Simulation summary

* a-Ge0.4Sb0.23Te0.37: r2SCAN+rVV10 (remark: a learned potential made the glass) mass density (ρ) 5.676 g/cm^3, E 32.0 GPa, mean coordination number 3.09, mean bond length ⟨d⟩ 2.707 angstrom, E_form 0.0826 eV per atom
* amorphous aluminum silicon oxynitride (Si/(Al+Si) = 0.43, N/(N+O) = 0.49): r2SCAN with HSE06's shift (remark: a learned potential made the glass) computed optical gap E_opt from Tauc extrapolation 4.99 eV, refractive index at 633 nm 1.856
* amorphous Zn36Ga25Si25In14 oxide: r2SCAN with HSE06's shift (remark: a learned potential made the glass) refractive index at 633 nm 1.824
* a-Al0.39Ta0.31Ti0.3O1.96: r2SCAN with HSE06's shift (remark: a learned potential made the glass) computed optical gap E_opt from Tauc extrapolation 4.33 eV, refractive index at 633 nm 2.049
* amorphous Ta54Zr26Ti20 oxide: r2SCAN with HSE06's shift (remark: a learned potential made the glass) computed optical gap E_opt from Tauc extrapolation 4.47 eV, refractive index at 633 nm 2.173
* amorphous hafnium aluminum oxynitride (Al/(Hf+Al) = 0.1, N/(N+O) = 0.33): r2SCAN with HSE06's shift (remark: a learned potential made the glass) computed optical gap E_opt from Tauc extrapolation 3.76 eV, refractive index at 633 nm 2.310
* a-Zr0.7Si0.3O2: r²SCAN (remark: a learned potential made the glass) DC dielectric constant 15.8
* a-Ge0.64W0.21Ti0.09Bi0.06O2.18: r2SCAN+rVV10 (remark: a learned potential made the glass) mass density (ρ) 4.355 g/cm^3, E 35.9 GPa, average cation coordination 4.33, mean bond length ⟨d⟩ 1.814 angstrom, E_form -1.94 eV per atom
* a-Ge0.41Sb0.13Te0.25S0.21: r2SCAN+rVV10 (remark: a learned potential made the glass) mass density (ρ) 4.939 g/cm^3, E 30.7 GPa, mean coordination number 3.00, mean bond length ⟨d⟩ 2.574 angstrom, E_form -0.0207 eV per atom
* a-Zr0.66La0.23Ti0.11O1.89: r2SCAN with HSE06's shift (remark: a learned potential made the glass) computed optical gap E_opt from Tauc extrapolation 4.62 eV, refractive index at 633 nm 2.142
* a-Ge0.21As0.21S0.58: r2SCAN with HSE06's shift (remark: a learned potential made the glass) refractive index at 1550 nm 2.322
* amorphous aluminum silicon boron oxynitride (Si/(Al+Si+B) = 0.4, B/(Al+Si+B) = 0.07, N/(N+O) = 0.13): r2SCAN+rVV10 (remark: a learned potential made the glass) mass density (ρ) 2.811 g/cm^3, E 122 GPa, average cation coordination 4.16, mean bond length ⟨d⟩ 1.729 angstrom, E_form -2.77 eV per atom
* Fe0.74Sc0.14Si0.12 metallic glass: r²SCAN (remark: a learned potential made the glass) mass density (ρ) 6.319 g/cm^3, mean coordination number 12.3, mean bond length ⟨d⟩ 2.662 angstrom, E_form -0.0527 eV per atom
* amorphous aluminum silicon yttrium oxynitride (Si/(Al+Si+Y) = 0.24, Y/(Al+Si+Y) = 0.13, N/(N+O) = 0.41): r2SCAN with HSE06's shift (remark: a learned potential made the glass) computed optical gap E_opt from Tauc extrapolation 4.63 eV, refractive index at 633 nm 1.891
* amorphous silicon calcium oxynitride (Ca/(Si+Ca) = 0.25, N/(N+O) = 0.18): r2SCAN with HSE06's shift (remark: a learned potential made the glass) computed optical gap E_opt from Tauc extrapolation 5.94 eV, refractive index at 633 nm 1.655
* a-Al0.4Hf0.36Ta0.24O1.92: r2SCAN with HSE06's shift (remark: a learned potential made the glass) computed optical gap E_opt from Tauc extrapolation 4.90 eV, refractive index at 633 nm 1.977
* a-Si-C (27 at.% C, balance Si, density 2.150 g/cm³): r2SCAN+rVV10 (remark: a learned potential made the glass) E 112 GPa, mean bond length ⟨d⟩ 2.145 angstrom, E_form 0.346 eV per atom, pressure -5.5 GPa
* amorphous Ti65Ba35 oxide: r²SCAN (remark: a learned potential made the glass) DC dielectric constant 19.7
* amorphous As23Ge5Se72: r²SCAN (remark: a learned potential made the glass) DC dielectric constant 9.39
* a-Ba0.4Hf0.3Zr0.3O1.6: r2SCAN with HSE06's shift (remark: a learned potential made the glass) computed optical gap E_opt from Tauc extrapolation 5.26 eV, refractive index at 633 nm 1.955
* a-Ga0.27As0.4Se0.33: r2SCAN with HSE06's shift (remark: a learned potential made the glass) refractive index at 1550 nm 3.217
* amorphous Sn78Hf22 oxide: r2SCAN+rVV10 (remark: a learned potential made the glass) mass density (ρ) 7.187 g/cm^3, E 139 GPa, average cation coordination 6.01, mean bond length ⟨d⟩ 2.081 angstrom, E_form -2.17 eV per atom
* a-As0.35Te0.24Se0.41: r2SCAN+rVV10 (remark: a learned potential made the glass) mass density (ρ) 4.828 g/cm^3, E 16.5 GPa, mean coordination number 2.38, mean bond length ⟨d⟩ 2.514 angstrom, E_form 0.0210 eV per atom
* a-Si0.49B0.21La0.15Ti0.15O1.82: r2SCAN with HSE06's shift (remark: a learned potential made the glass) computed optical gap E_opt from Tauc extrapolation 4.65 eV, refractive index at 633 nm 1.698
* a-Ge0.17As0.35Se0.48: r²SCAN (remark: a learned potential made the glass) DC dielectric constant 11.3
* a-Mg0.64Al0.2Si0.16O1.26: r²SCAN (remark: a learned potential made the glass) E_form -2.907 eV per atom
* amorphous silicon calcium oxynitride (Ca/(Si+Ca) = 0.47, N/(N+O) = 0.37): r2SCAN+rVV10 (remark: a learned potential made the glass) mass density (ρ) 2.952 g/cm^3, E 110 GPa, average cation coordination 4.97, mean bond length ⟨d⟩ 2.114 angstrom, E_form -2.49 eV per atom
* a-In0.58Sn0.21Zn0.21Ox: r2SCAN+rVV10 (remark: a learned potential made the glass) mass density (ρ) 6.559 g/cm^3, E 108 GPa, average cation coordination 5.39, mean bond length ⟨d⟩ 2.109 angstrom, E_form -1.73 eV per atom
* a-Hf0.88Mg0.12O1.88: r2SCAN+rVV10 (remark: a learned potential made the glass) mass density (ρ) 8.929 g/cm^3, E 146 GPa, average cation coordination 6.17, mean bond length ⟨d⟩ 2.098 angstrom, E_form -3.66 eV per atom
* a-Ge0.4Te0.21Se0.39: r2SCAN with HSE06's shift (remark: a learned potential made the glass) refractive index at 1550 nm 3.315
* amorphous aluminum yttrium lanthanum oxynitride (Y/(Al+Y+La) = 0.19, La/(Al+Y+La) = 0.17, N/(N+O) = 0.5): r2SCAN with HSE06's shift (remark: a learned potential made the glass) computed optical gap E_opt from Tauc extrapolation 3.85 eV, refractive index at 633 nm 2.086
* a-Ge0.15Sb0.18Se0.67: r²SCAN (remark: a learned potential made the glass) DC dielectric constant 14.9